Computed values

KZnP (P63/mmc)
functional: r2SCAN
vibrational Helmholtz free energy at 50 K: 31 meV atom⁻¹
vibrational Helmholtz free energy at 100 K: 27 meV atom⁻¹
vibrational Helmholtz free energy at 200 K: 8 meV atom⁻¹
vibrational Helmholtz free energy at 298 K: -22 meV atom⁻¹
vibrational Helmholtz free energy at 600 K: -158 meV atom⁻¹
vibrational Helmholtz free energy at 1000 K: -397 meV atom⁻¹

Ba2SrV2O8 (R3m)
functional: r2SCAN
remark: has imaginary modes; without LO-TO splitting
top zone-centre optical mode: 883 cm-1